| Crystal | Space group | Functional | Magnetic moment per atom [μ_B/atom] |
|---|---|---|---|
| Ni$_3$O$_4$ | Cmmm, No. 65 | HSE06 hybrid DFT | 0.00 |